Simulation summary

Compound & Method & Remark & Valence offset (film less substrate) [eV] & Conduction offset (film less substrate) [eV] \\
\hline
pyrochlore gadolinium titanate (110) on top of cubic spinel zinc thioaluminate (110) & r2SCAN+rVV10 with HSE06 band edges & 4f levels left out & -1.44 & -0.362 \\